| formula | space group | system | theory | remark | result |
|---|---|---|---|---|---|
| Hf2Se3 | C2/c | (010) surface, 22.3 Å film | v2-sregTM | - | density of states within about 0.2 eV of the Fermi level 0.499 states/eV per atom |
| IrRhCo2 | I-4m2 | (100) surface, 7.2 Å film | HSEsol | - | density of states within about 0.2 eV of the Fermi level 0.427 states/eV per atom; spin polarisation near the Fermi level -14.93 %; largest spin moment on one atom 2.274 μB |
| Mg3Y3Au2Ga | P-62m | - | r2SCAN+SOC | doubtful | density of states within about 0.2 eV of the Fermi level 0.569 states/eV per atom |
| YPd5Al2 | I4/mmm | (100) surface, 4.1 Å film | DFT (r2SCAN) | doubtful | density of states within about 0.2 eV of the Fermi level 0.555 states/eV per atom |
| (1 1 0)-oriented AlGeNi surface | F-43m | 7.9 Å film | SG4 | doubtful | density of states within about 0.2 eV of the Fermi level 0.613 states/eV per atom |
| (1 0 1)-oriented Ag4Ca5Pd surface | P4/mmm | 10.6 Å film | DFT (r2SCAN) | - | density of states within about 0.2 eV of the Fermi level 0.530 states/eV per atom |
| CaGa3Rh | I4mm | - | optB88-vdW | - | density of states within about 0.2 eV of the Fermi level 0.509 states/eV per atom |
| (1 0 0)-oriented BaCoMnP2 surface | I-4m2 | 3.8 Å film | DFT (r2SCAN) | - | density of states within about 0.2 eV of the Fermi level 0.518 states/eV per atom; spin polarisation near the Fermi level -1.02 %; largest spin moment on one atom 3.751 μB |
| SrPd2Sb | Pnma | (100) surface, 7.8 Å film | r2SCAN+SOC | - | density of states within about 0.2 eV of the Fermi level 0.654 states/eV per atom |
| Pd4SiP | I41/amd | (110) surface, 4.0 Å film | optB88-vdW | - | density of states within about 0.2 eV of the Fermi level 0.526 states/eV per atom |
| ordered ScP0.5As0.5 | R-3m | - | HISS | - | density of states within about 0.2 eV of the Fermi level 0.067 states/eV per atom |
| (0 0 1)-oriented AgAlCu2 surface | Pmmn | 14.0 Å film | HISS | - | density of states within about 0.2 eV of the Fermi level 0.214 states/eV per atom |
| Co2Ge2NiPd | P3m1 | - | hybrid DFT (HSE06) | - | density of states within about 0.2 eV of the Fermi level 0.247 states/eV per atom; spin polarisation near the Fermi level -13.44 %; largest spin moment on one atom 1.817 μB |
| SiV5 | Cmmm | - | hybrid DFT (HSE06) | - | density of states within about 0.2 eV of the Fermi level 0.496 states/eV per atom |
| (1 0 0)-oriented Ni2ScZr2 surface | P4/mbm | 10.9 Å film | hybrid DFT (HSE06) | - | density of states within about 0.2 eV of the Fermi level 0.519 states/eV per atom |
| Pd4AgSn | C2/m | (100) surface, 12.6 Å film | DFT (PBEsol) | - | density of states within about 0.2 eV of the Fermi level 0.476 states/eV per atom |